We ran PET-OMat-S (machine-learned potential) on Y3AsTe2 in P-3m1 (+0.75% biaxial strain in the (0001) plane) (remark: without LO-TO splitting) and found that its highest zone-center phonon is 198 cm⁻¹. When K2TiH6 in P-62m is calculated with PBEsol (remark: doubtful: two programs disagree under PBEsol; without LO-TO splitting), the highest zone-center phonon is 1425 cm⁻¹. We ran SevenNet-0 (machine-learned potential) on Hf4BN in Cmmm, No. 65 (remark: without LO-TO splitting) and found that its highest zone-center phonon is 485 cm⁻¹. We ran HSE06 on silver cadmium indium sulfide (AgCd2InS4) in I-42m, No. 121 (-4.5% (001) biaxial strain, out-of-plane dimension fixed) (remark: without LO-TO splitting) and found that its highest zone-center phonon is 352 cm⁻¹.